First-principles data

Formula	Theory	Remark	Interface separation energy [J m-2]
tetragonal Zr3Te(110) grown on hexagonal BaAgP(11-20)	r2SCAN+rVV10	this method failed a lab check: work of separation	2.32
orthorhombic RuB2(110) grown on tetragonal K2HgO2(001)	r2SCAN+rVV10	this method failed a lab check: work of separation	0.41